Task: estimate the r2SCAN+rVV10 result for the reaction [C3H5O]* + HfCl4 → Cl* + [C3H5O]HfCl3 at a full inhibitor layer of acetone (bound by acetone → C3H5O* + ½ H2; 4.7 per nm²) on pristine W(110) (1.48 nm² of surface per supercell) (remark: not checked against measurements).
Answer: ΔEr for non-interacting reactants going to non-interacting products -0.15 eV